α-quartz SiO2 in P3221, P on Si's site next to P on Si's site, charge +1, spin 1/2, about C1 symmetry, nucleus: O with 1 P at 1.56 Å and 1 Si at 1.65 Å, 1.56 Å from the atom with the most spin by r2SCAN on HSE06 geometries (remark: this charge is never the stable one; in a test radical the isotropic part was over 25% off the all-electron value) → isotropic hyperfine parameter a for ¹⁷O -31.3 MHz, A_dip(¹⁷O) (A∥ = A_iso + 2A_dip) -7.47 MHz
monoclinic HfO2 in P21/c, Ru on Hf's site, charge +2, spin 1, about C1 symmetry, nucleus: O with 1 Ru at 2.03 Å and 3 Hf at 2.22 to 2.35 Å, 2.03 Å from the atom with the most spin by DD-PBE0 on HSE06 geometries → isotropic hyperfine parameter a for ¹⁷O -4.69 MHz, A_dip(¹⁷O) (A∥ = A_iso + 2A_dip) 5.27 MHz, CQ(¹⁷O) -6.10 MHz, atomic spin population (Voronoi partitioning) 0.079 electrons
theta-aluminum(III) oxide, oxygen vacancy defect (VO), charge -1, spin 1/2, on the O site with 3 Al at a mean 1.79 Å, about Cs symmetry, nucleus: O with 3 Al at 1.75 to 1.87 Å, 5.73 Å from the atom with the most spin by DFT-HSE06 → isotropic hyperfine parameter a for ¹⁷O -15.7 MHz, A_dip(¹⁷O) (A∥ = A_iso + 2A_dip) -1.94 MHz, CQ(¹⁷O) 3.39 MHz, EFG asymmetry (Vxx − Vyy)/Vzz 0.14, atomic spin population (Voronoi partitioning) 0.028 electrons, l = 0 projected spin population in the atom's PAW sphere 0.002 electrons